Simulation summary

AgSnGaF6 (P3, #143), -3% equibiaxial strain in (0001) by DFT-LDA → computed bandgap energy 3.31 eV
body-centered cubic V, under uniaxial strain of +1.5% in the [111] direction by TASK (remark: doubtful: the average over energy may be far from the value at the Fermi level itself, and can even change the other way) → DOS near E_F (about ±0.2 eV) 1.612 states/eV per atom
RhNiSi4 (R-3m) by PBEsol+DMFT → computed bandgap energy 0.00 eV
LiNbO3-type MgSnO3 by GGA-PBEsol (remark: without LO-TO splitting) → highest-frequency Γ mode without LO–TO splitting 667 cm-1
Hf3S2SeTe3 (R3, #146) by DFT-LDA → DOS near E_F (about ±0.2 eV) 0.192 states/eV per atom
Zn4As2IBr (I-4) by r2SCAN+D3(BJ) → ΔE_f -0.51 eV per atom
MgPb4S5 (R-3m, #166) by GGA-PBEsol → ΔE_f -0.70 eV per atom
Hg2BeSSe2 (P3m1, #156) by HSE → ΔE_f -0.39 eV per atom
Sr2CaLaIr (P4/mmm) by r²SCAN → ΔE_f -0.25 eV per atom
LiAlTe2O8 (C2/m) by HSE06+BSE → binding energy E_b of the lowest-energy direct exciton 1.025 eV, optical gap (lowest bright exciton) 2.253 eV
W2Mo2Si7Ge (I4mm, #107) by HSEsol → DOS near E_F (about ±0.4 eV) 0.065 states/eV per atom
Ca6HfSe2S6 (Fm-3m) by PET-OMat-S (machine-learned potential) → ΔE_f -2.00 eV per atom
Ba3Sr (Cmmm, #65) by GGA-PBEsol → volume per atom 56.4 Å³/atom
Mg3HfZr2Ir3In3 (Imm2, #44) by MACE-MPA-0+D3(BJ) (machine-learned potential) → v_t (polycrystal) 2.406 km s⁻¹, Debye temperature from elastic constants 309.2 K
ZrTiO4 (C2, #5), -1.5% equibiaxial strain in (001) by r²SCAN → elastic strain energy 3.863 meV/atom, average in-plane stress (tensile positive) -3.172 GPa
ScPtPdIn (Imm2) by DFT-LDA → DOS near E_F (about ±0.4 eV) 0.502 states/eV per atom
LiNbIrIn (F-43m, #216) by BEEF-vdW → electron effective mass 0.33 m_0
CdTe, under uniaxial strain of +1.5% in the [110] direction by GGA-PBEsol → computed bandgap energy 0.60 eV; vs observed: unstrained CdTe (zincblende, F-43m): band gap = 1.56 eV (300 K)
Sr2La4Pd3Pt3 (I4/mmm, #139) by GGA-PBEsol → compression modulus 70 GPa
PbO (P63/mmc) by PET-OMat-S (machine-learned potential) → lowest optical phonon frequency at Γ (imaginary shown as negative) -152.8 cm-1
InGaAl2N4 (C2/m, #12), external pressure of 12 GPa by MACE-MPA-0 (machine-learned potential) → lowest optical phonon frequency at Γ (imaginary shown as negative) 126.6 cm-1
Ba4Hf3O10 (I4/mmm) by MACE-MPA-0+D3(BJ) (machine-learned potential) → ΔE_f -3.53 eV per atom
NaGaSe2 (I-42d) by PBEsol+D3 (remark: doubtful: it relaxed to a cell whose proportions differ from the given one's by over 8%) → volume per atom 24.4 Å³/atom
Sr2SF2 (P-3m1, #164) by DD-r2SCANH → computed bandgap energy 5.86 eV
GaB3N4 (P-43m, #215) by B3LYP → arithmetic mean of the Voigt and Reuss shear moduli 246.1 GPa, VRH-averaged elastic modulus E 584.1 GPa, maximum zone-centre vibrational frequency of the computational cell 1041 cm-1, mixing enthalpy with respect to F-43m GaN and F-43m BN 366.4 meV/atom, Poisson's ratio (Voigt–Reuss–Hill average) 0.187, estimated Vickers hardness (empirical correlation) 37.16 GPa
Pb4GeSn3 (P-43m, #215) by mBEEF → DOS near E_F (about ±0.2 eV) 0.165 states/eV per atom
HfZrRh2As2 (R3m, #160) by HSE → computed bandgap energy 1.52 eV
Zn2Si (Fm-3m, #225), (001) biaxial strain, ε_∥ = +2%, ε_⊥ = 0 by HSE12s → computed bandgap energy 0.00 eV
Rb2PdF2I2 (Pmm2, #25) by PET-MAD-S 1.6 (machine-learned potential) (remark: without LO-TO splitting) → highest-frequency Γ mode without LO–TO splitting 395 cm-1
Cd2Gd2NiPtGe4 (C222, #21) by GGA-PBEsol → D_calc 9.668 g/cm^3, mean nearest-neighbour (NN) spacing 2.613 Å, lattice constant a 5.850 Å, b 10.87 Å, lattice constant c 5.856 Å, Pt–neighbour distance averaged over the 4 closest atoms 2.639 Å
Sc2RuPd (P4/mmm, #123) by AM05 → ΔE_f -0.76 eV per atom
TiPt5P (P4/mmm, #123) by PET-OMat-S (machine-learned potential) → arithmetic mean of the Voigt and Reuss shear moduli 70.76 GPa, VRH-averaged elastic modulus E 191.1 GPa, elastic stiffness c11 294.9 GPa, elastic stiffness c12 178.0 GPa, elastic stiffness c13 163.4 GPa, elastic stiffness c33 318.1 GPa